Computed values

Formula, Space group, Method, "Electrons per atom (filled shells, Ba 5p)", "Band centre from the Fermi level (filled shells, Ba 5p) [eV]", "Electrons per atom (filled shells, Ga 4s)", "Band centre from the Fermi level (filled shells, Ga 4s) [eV]", "Electrons per atom (filled shells, Ga 4p)", "Band centre from the Fermi level (filled shells, Ga 4p) [eV]"
BaGa₂Ge₂Sr, P6₃/mmc, r²SCAN, 6.0, -13.95, 1.2, -6.88, 2.5, -3.05